Calculated properties

CuHP$_2$O$_6$ (space group No. 15) | r²SCAN+rVV10 | principal component of the electric field gradient at the copper site: -6.87 ×10²¹ V/m² | asymmetry parameter of the electric field gradient at Cu: 0.33 | size of the Cu NMR quadrupolar coupling C$_Q$: 36.6 MHz | Cu NQR frequency ν$_{NQR}$ (highest line): 18.6 MHz | principal component of the electric field gradient at the hydrogen site: 0.70 ×10²¹ V/m² | asymmetry parameter of the electric field gradient at H: 0.32